Computed values

DFT-r2SCAN predicts that Hf2Ir2BiSb in P-4m2, No. 115 (remark: without LO-TO splitting) has a maximum zone-center phonon frequency (no LO-TO splitting) of 191 cm⁻¹.

MACE-MPA-0 (machine-learned potential) predicts that ordered W2Si0.25Ge0.75 in P422, No. 89 (remark: without LO-TO splitting) has a maximum zone-center phonon frequency (no LO-TO splitting) of 287 cm⁻¹.

PBEsol+SOC predicts that FrCsAgScCl6 in F-43m, No. 216 (remark: without LO-TO splitting) has a maximum zone-center phonon frequency (no LO-TO splitting) of 293 cm⁻¹.

DFT-PBEsol gives CrSbF6 in R-3, No. 148 ([1-100], [0001] shear strain component = +3%) (remark: without LO-TO splitting) a maximum zone-center phonon frequency (no LO-TO splitting) of 556 cm⁻¹.

SevenNet-0 (machine-learned potential) gives MgHg5SSe5 in Cm, No. 8 (remark: without LO-TO splitting) a maximum zone-center phonon frequency (no LO-TO splitting) of 273 cm⁻¹.

DFT-HSE06 gives V3Ag2 in I4/mmm (remark: without LO-TO splitting) a maximum zone-center phonon frequency (no LO-TO splitting) of 303 cm⁻¹.

PET-MAD-S 1.6 (machine-learned potential) predicts that Mg2Cd3ZnTe6 in P-4m2, No. 115 (remark: without LO-TO splitting) has a maximum zone-center phonon frequency (no LO-TO splitting) of 291 cm⁻¹.

N12 predicts that Ba3Se2Te in P-3m1, No. 164 (remark: without LO-TO splitting) has a maximum zone-center phonon frequency (no LO-TO splitting) of 145 cm⁻¹.